First-principles data

According to r2SCAN+U, Y3NiO6 [P2_1/c] has a density of 5.60 g/cm³ and an energy above competing phases of 87 meV/atom.

According to r2SCAN, Ta4N [P2_1/c] has a density of 15.73 g/cm³, an energy above competing phases of 7 meV/atom, a cohesive energy of 7.94 eV/atom and a states at Fermi level of 0.40 per eV per atom.

At the r2SCAN level, MnGaPo2 [P-3m1] shows a density of 6.69 g/cm³, an energy above competing phases of -7 meV/atom, a cohesive energy of 2.90 eV/atom and a states at Fermi level of 0.01 per eV per atom.

According to r2SCAN, AlNbO4 [P2/c] has a density of 5.03 g/cm³ and a cohesive energy of 6.55 eV/atom.

According to r2SCAN, Cu5AlO4 [P-3m1] has a density of 6.00 g/cm³, an energy above competing phases of 81 meV/atom and a cohesive energy of 4.58 eV/atom.

At the r2SCAN+rVV10 level, Se2Br [Pnma] shows a density of 4.89 g/cm³, an energy above competing phases of 17 meV/atom and a cohesive energy of 2.34 eV/atom.

According to r2SCAN+rVV10, Ta2Se5 [P21/m] has a density of 7.99 g/cm³, an energy above competing phases of 24 meV/atom, a cohesive energy of 5.13 eV/atom and a states at Fermi level of 0.17 per eV per atom.

According to r2SCAN+U, MnHf(BO3)2 [R-3] has a density of 5.65 g/cm³ and an energy above competing phases of -1 meV/atom.

At the r2SCAN level, CsNaLiYBi2 [Pbcm] shows a density of 4.96 g/cm³ and a cohesive energy of 2.73 eV/atom.

At the r2SCAN+U level, Cr2ThO4 [I4_1/a] shows a density of 7.61 g/cm³ and an energy above competing phases of 110 meV/atom.

According to r2SCAN+rVV10, NiScAlS4 [P2_1/m] has a density of 3.01 g/cm³, an energy above competing phases of 63 meV/atom and a cohesive energy of 4.92 eV/atom.

According to r2SCAN+rVV10, Tm2GeTe4 [P2/c] has a density of 6.95 g/cm³ and an energy above competing phases of 60 meV/atom.

At the r2SCAN level, W3BC2 [P-6m2] shows a density of 15.12 g/cm³, an energy above competing phases of 186 meV/atom, a cohesive energy of 7.61 eV/atom and a states at Fermi level of 0.37 per eV per atom.

According to r2SCAN, CaLaAlHfO6 [P21] has a density of 6.70 g/cm³, an energy above competing phases of 40 meV/atom and a cohesive energy of 6.90 eV/atom.

According to PBEsol, LiTi2Fe2Rh4Ga3 [P-3m1] has a density of 9.06 g/cm³, an energy above competing phases of 24 meV/atom and a states at Fermi level of 0.45 per eV per atom.

According to r2SCAN, Ba2Mn3ZnGe4 [P4/nmm] has a density of 6.04 g/cm³, an energy above competing phases of 3 meV/atom, a cohesive energy of 3.55 eV/atom and a states at Fermi level of 0.14 per eV per atom.